{"compound": "oxygen-deficient Mg-doped rutile TiO2 (1 Ti-site Mg and 1 O vacancy in 8 f.u.)", "system": "lowest arrangement found, (101) film clamped to the lattice of RuO2, space group P1", "method": "r²SCAN+rVV10", "remark": "not checked against measurements; for one orientation of the dopants; the film keeps a shear from its dopants' order", "in-plane strain ε_a imposed through the basal lattice constant (tensile > 0) [%]": -2.88, "in-plane film strain due to the mismatch in c (positive if tensile) [%]": 4.16}
{"compound": "hexagonal gallium(III) nitride", "system": "O-H pair (O(N)–H(i)), net spin 1 μB at charge +1 and 0 μB at charge 0, in a metastable form at charge 0", "method": "hybrid DFT (HSE06)", "remark": "one charge is never the lowest (negative U); the pair isn't bound at some charges; such barriers missed their lab check, and real ones can be far lower", "classical activation energy for electron capture at charge +1, from the CC diagram [eV]": 0.09, "electron capture barrier from Marcus theory (initial charge state +1) [eV]": 0.10, "classical hole trapping barrier from configuration-coordinate potential energy curves, defect charge 0 before capture [eV]": 1.46, "E_b (Marcus), hole capture, q = 0 [eV]": 1.51}
{"compound": "substitutional titanium on an ruthenium site in a-Ru50Ti50", "system": "mean over sites", "method": "PBEsol on r²SCAN geometries", "remark": "not checked against measurements; a learned potential made the glass", "formation energy of the substitutional atom, bulk Ti and Ru references [eV]": 0.13}
{"compound": "Hf0.25Zr0.75O2 with the monoclinic P21/c structure, Al acceptors on 6.25% of the cation sublattice, O-site vacancies (1.56%) providing charge compensation", "system": "stress-free, one quasi-random Zr23Hf7Al2O63 cell", "method": "r²SCAN+rVV10", "calculated density [g/cm³]": 6.607, "effective polar phonon frequency [cm-1]": 351}